LDA run on AgCu₅Sn₂ (No. 6), +1% biaxial strain in the (001) plane, other dimensions held finished: average distance from each atom to its closest neighbor = 2.606 Å, shortest Sn–X distance (X in the first shell) = 2.672 Å, first-shell Sn bond distance (max.) = 2.958 Å
PBEsol run on AlBNAs (No. 25), on the lattice of GaBNAs finished: average distance from each atom to its closest neighbor = 1.818 Å, mean distance d_avg of the 2 nearest atoms from the Al site = 2.031 Å
LDA run on BiSb₃S₆, 2D sheet, +1.6% biaxial strain in its plane finished: average distance from each atom to its closest neighbor = 2.627 Å, thickness excluding van der Waals radii = 6.381 Å, first-shell S bond distance (max.) = 3.027 Å
PBEsol run on PbZn5S6 (P3m1), on the lattice of HgZn5S6 finished: average distance from each atom to its closest neighbor = 2.328 Å, mean distance d_avg of the 4 nearest atoms from the Pb site = 2.734 Å
PBEsol run on ordered InGa₀.₅Al₀.₅O₃ (No. 8), +2.25% shear strain between [001] and [010] finished: average distance from each atom to its closest neighbor = 1.916 Å, shortest Ga–X distance (X in the first shell) = 1.927 Å, first-shell Ga bond distance (max.) = 2.135 Å
PBEsol run on ordered Ge₀.₇₅Si₀.₂₅ (No. 160), +1.2% shear strain between [0001] and [11-20] finished: average distance from each atom to its closest neighbor = 2.417 Å, shortest Ge–X distance (X in the first shell) = 2.405 Å, first-shell Ge bond distance (max.) = 2.463 Å
PBEsol run on Sn (No. 74), -4.5% biaxial strain in the (001) plane, other dimensions held finished: average distance from each atom to its closest neighbor = 2.874 Å, shortest Sn–X distance (X in the first shell) = 2.874 Å, first-shell Sn bond distance (max.) = 3.374 Å
PBEsol run on LiMgGa₂Ge₂ (No. 156), +2.25% shear strain between [0001] and [1-100] finished: average distance from each atom to its closest neighbor = 2.675 Å, shortest Li–X distance (X in the first shell) = 2.813 Å, first-shell Li bond distance (max.) = 3.302 Å